DFT results

wurtzite AlN (P63mc), Si on Al's site next to Ti on Al's site, charge 0, spin 1, about C1 symmetry, nucleus: Al with 4 N at 1.83 to 1.90 Å, 3.16 Å from the atom with the most spin / PBEsol on HSE06 geometries (remark: the isotropic part lacks core polarization) / ²⁷Al isotropic hyperfine coupling constant: 15.1 MHz / ²⁷Al anisotropic hyperfine constant b (A∥ = a + 2b): 0.80 MHz